zinc blende ZnTe was studied in r²SCAN+rVV10, where its energy relative to competing phases equals -365 meV/atom.